V2NiO6 (C2/c, #15) | r2SCAN+U | computed Eg after Li filling 1.30 eV
Hf2BaN3 (P-3m1, #164) | DFT (PBEsol) | net spin moment 0.0 μB/atom
BN (R3m, #160) | DFT (r2SCAN) | formation energy per atom -1.3 eV per atom [experiment: BN (hexagonal, P63/mmc): formation enthalpy -60.7 kcal/mol (298 K, combustion calorimetry)]
Hf9Mg6N16 (P2, #3) | hybrid DFT (HSE06) | volume per atom 12 Å³ per atom
BaCsSb (Pnma, #62) | hybrid DFT (HSE06) | computed Eg^dir 1.89 eV | computed band gap with SOC 1.84 eV
BeZnS2 (F-43m, #216) | DFT (r2SCAN) | volume per atom 17 Å³ per atom
HfHgB (P-3m1) | r2SCAN+rVV10 | shear modulus 65 GPa | elastic modulus (E) 168 GPa
2H-SiC (P63mc, #186), (10-10)-oriented surface | DFT (r2SCAN) | ionization potential (IP) 5.8 eV [experiment: SiC (cubic, F-43m): ionisation energy 7 eV (photoemission threshold)]
GaHg2Ta4C2 (P63/mmc, #194) | DFT (r2SCAN) | volume per atom 16 Å³ per atom
Ta6Mg7O15 (Pm-3n, #223) | DFT (r2SCAN) | computed band-gap energy 0.7 eV
IrTaO4 (P-421m) | DFT (r2SCAN) | net spin moment 0.0 μB/atom
Sr4Li4Sb3As (Pmn21, #31), (010)-oriented surface | r2SCAN+rVV10 | ionization potential (IP) 2.4 eV
Sn3Ga4Ti10 (Pmma, #51) | DFT (r2SCAN) | computed band-gap energy 0.0 eV
TlInTeO6 (Cmmm), (100) surface | r2SCAN+rVV10 | specific surface energy 1.2 J m-2
CsTa4Si8N16 (P-6m2) | r2SCAN+rVV10 | shear modulus 50 GPa | elastic modulus (E) 129 GPa
Hf5Mg3O13 (P1, #1) | hybrid DFT (HSE06) | computed Eg^dir 6.28 eV
ZrHf2LuN5 (Cmcm, #63), (001)-oriented surface | DFT (r2SCAN) | specific surface energy 1.7 J m-2
PtNi11Ti4 (C2/m, #12) | DFT (r2SCAN) | net spin moment 0.0 μB/atom
Ta2Se (P4/nmm, #129), (001)-oriented surface | r2SCAN+rVV10 | work function 3.8 eV
HfV4O12 (P21) | hybrid DFT (HSE06) | formation energy per atom -2.6 eV per atom
BiSm2Sb (R-3m, #166) | DFT (r2SCAN) | formation energy per atom -1.3 eV per atom
Ti8C3N4 (P1) | DFT (r2SCAN) | volume per atom 10 Å³ per atom
Nb12Ga3MnO35F (P1, #1) | DFT (r2SCAN) | formation energy per atom -2.7 eV per atom
In4TiZr3Si6Te2 (Amm2, #38) | DFT (r2SCAN) | shear modulus 36 GPa | elastic modulus (E) 88 GPa
InTa2WSe6 (P-6), (0001) surface | DFT (r2SCAN) (remark: on (0001), nearest to In) | r2SCAN H2(g) dissociative chemisorption barrier 2.34 eV | TS energy for H2 bond scission calculated with the r2SCAN meta-GGA 2.34 eV
Zr2Hf23Be24Te24 (Pmm2, #25) | r2SCAN+rVV10 | volume per atom 21 Å³ per atom
CsTa7Ru8Ge2As4Te2 (R-3m) | r2SCAN+rVV10 | shear modulus 45 GPa | elastic modulus (E) 120 GPa
IrY14Li2O14I19 (P-1, #2) | DFT (r2SCAN) | shear modulus 21 GPa | elastic modulus (E) 51 GPa
K8HfNb7O24 (R3m) | DFT (r2SCAN) | volume per atom 13 Å³ per atom
B13C3N12 (P-3m1), neutral N vacancy | DFT (r2SCAN) | vacancy-induced change in total magnetic moment 0.00 μB
Zr2ScB6 (R-3m, #166) | DFT (r2SCAN) | net spin moment 0.0 μB/atom
AlZn2Ni4Ge (P4/mmm, #123) | DFT (PBEsol) | formation energy per atom -0.4 eV per atom